Calculated properties

We ran PET-MAD-S 1.6 (machine-learned potential) on In2GaP2Sb in P3m1 and found that its C44 is 26.41 GPa, its Poisson's ratio (Voigt–Reuss–Hill average) is 0.291, its empirical-model Hv is 4.110 GPa, its longitudinal wave speed c_L in a polycrystal is 4.299 km/s, its transverse acoustic velocity v_T in polycrystalline form is 2.334 km/s and its elastic Debye temperature θ_D is 259.2 K.

When the (001) facet of Y2CdZrO6 in P21/c (11.5 Å film) is calculated with DFT (PBE), the valence band maximum below the vacuum level is 5.20 eV.

We ran r²SCAN+rVV10 on ZrSnS4 in P2/m (remark: doubtful: the gap is so narrow that the bands may be inverted) and found that its m_h* (harmonic average over directions) is 0.632 m₀.

We ran DFT (r2SCAN) on Ru4GeSi in Pmn21 and found that its volume is 13.4 Å3/atom.

We ran rev-vdW-DF2 on neutral v(Zr) (site 1 of 2) in HfZr4N5 in C2/m (30-atom cell, from the pure elements) (remark: doubtful: it includes the strain energy of another functional's geometry) and found that its ΔE_f is 2.91 eV.

When Bi(Sb) (site 1 of 2) in Ge2Sb2Te5 in Cm (1 in 8) is calculated with DFT (PBEsol) (remark: doubtful: it includes the strain energy of another functional's geometry), the energy of substitution is -0.15 eV.

We ran DFT (PBEsol) on Ag(Co) in hcp Co (under -1.2% of biaxial strain in the (0001) plane, 4.17% Ag) and found that its lattice parameter a is 2.425 angstrom, its lattice constant c is 4.046 angstrom, its mean distance between the dopant and its 12 nearest neighbours is 2.505 angstrom and its volume change per atom is 1.475 %.

When AlGa2P3 in I-4m2 is calculated with DFT (PBEsol), the lattice parameter a is 3.854 angstrom and the lattice constant c is 16.33 angstrom.